First-principles data

[r²SCAN+rVV10] Ru(0001)/HfO₂(111) (baddeleyite structure) interface: interface spacing = 1.75 Å
[r²SCAN+rVV10] Nb(110)/NiSi₂(110) (fluorite type) interface: interface spacing = 2.05 Å
[r²SCAN+rVV10] Ag(111) on AlN(10−10) (wurtzite structure): interface spacing = 2.26 Å
[r²SCAN+rVV10] Au(001) on YAlO3(001) (orthorhombic perovskite structure): interface spacing = 2.15 Å
[r²SCAN+rVV10] W(110)/CdF₂(110) (fluorite type) interface: interface spacing = 1.64 Å
[r²SCAN+rVV10] Cu(111)/TiO₂(110) (brookite structure) interface: interface spacing = 1.93 Å
[r²SCAN+rVV10] CuZn(110) on ZrSiO4(101) (zircon structure): interface spacing = 2.49 Å
[r²SCAN+rVV10] Re(0001)/Ta-terminated TaB₂(0001) (aluminium diboride type) interface: interface spacing = 2.25 Å
[r²SCAN+rVV10] Ag(111)/ZnTiO₃(0001) (ilmenite type) interface: interface spacing = 2.15 Å
[r²SCAN+rVV10] Pt(001) on Si3N4(0001) (α-silicon nitride structure): interface spacing = 1.74 Å
[r²SCAN+rVV10] Rh(001)/In₂O₃(0001) (corundum structure) interface: interface spacing = 1.96 Å
[r²SCAN+rVV10] Rh(001)/SrF₂(111) (fluorite type) interface: interface spacing = 2.29 Å
[r²SCAN+rVV10] W(110)/CaTiO₃(001) (orthorhombic perovskite type) interface: interface spacing = 1.43 Å
[r²SCAN+rVV10] TiAl(101) on ZrO2(001) (baddeleyite structure): interface spacing = 1.36 Å
[r²SCAN+rVV10] Na(110) on Zr-ended CaZrO3(010) (orthorhombic perovskite structure): interface spacing = 1.95 Å
[r²SCAN+rVV10] Mo(110)/HfSiO₄(100) (zircon type) interface: interface spacing = 1.97 Å
[r²SCAN+rVV10] AgMg(110) on MgO(110) (rock salt structure): interface spacing = 2.24 Å
[r²SCAN+rVV10] Al(001)/RuO₂(110) (rutile type) interface: interface spacing = 0.73 Å
[r²SCAN+rVV10] Ca(001)/TaN(110) (rock salt structure) interface: interface spacing = 1.58 Å
[r²SCAN+rVV10] Ir(111) on CaF2(111) (fluorite structure): interface spacing = 2.32 Å
[r²SCAN+rVV10] TiN(001)/YB₂(101̄1) (aluminium diboride type) interface: interface spacing = 2.43 Å
[r²SCAN+rVV10] Rh(111)/V-terminated VB₂(0001) (aluminium diboride type) interface: interface spacing = 2.09 Å
[r²SCAN+rVV10] CuAu(101)/SnO2-terminated BaSnO₃(001) (cubic perovskite type) interface: interface spacing = 2.19 Å
[r²SCAN+rVV10] Ni(001)/TiO₂(101) (rutile structure) interface: interface spacing = 1.55 Å
[r²SCAN+rVV10] Mo(110)/MgTiO₃(101̄4) (ilmenite type) interface: interface spacing = 1.47 Å
[r²SCAN+rVV10] Pb(111)/Nb₂O₅(110) (B-type pentoxide type) interface: interface spacing = 2.24 Å
[r²SCAN+rVV10] Au(111)/CaWO₄(112) (scheelite type) interface: interface spacing = 1.98 Å
[r²SCAN+rVV10] Cr(110)/Li₂O(110) (antifluorite type) interface: interface spacing = 2.10 Å
[r²SCAN+rVV10] W(110) on RuO2(110) (rutile structure): interface spacing = 1.25 Å
[r²SCAN+rVV10] Tl(0001) on C(0001) (graphite structure): interface spacing = 3.43 Å
[r²SCAN+rVV10] Sn(100)/PbWO₄(001) (scheelite type) interface: interface spacing = 2.77 Å
[r²SCAN+rVV10] Hf(0001)/ZnGa₂O₄(001) (spinel type) interface (remark: the interface didn't stay intact): interface spacing = 0.76 Å